First-principles data

## hexagonal gallium nitride, interstitial tungsten, charge +3, spin 1/2, about Cs symmetry, nucleus: Ga with 4 N at 1.91 to 2.02 Å, 2.91 Å from the atom with the most spin
HSE06 results
quadrupole coupling eQVzz/h of ⁶⁹Ga: 25.2 MHz
field-gradient asymmetry η: 0.72
net spin on the atom (in its Voronoi cell): 0.006 electrons
net s spin on the atom (in its PAW sphere): 0.001 electrons
net d spin on the atom (in its PAW sphere): 0.001 electrons

## beta-Ga2O3 in C2/m, Cr on Ga's site, charge +2, spin 1/2, on the Ga site with 4 O at a mean 1.84 Å, about Cs symmetry, nucleus: Ga with 6 O at 1.90 to 2.14 Å, 3.33 Å from the atom with the most spin
DD-PBE0 on HSE06 geometries results
quadrupole coupling eQVzz/h of ⁶⁹Ga: -11.3 MHz
net spin on the atom (in its Voronoi cell): 0.002 electrons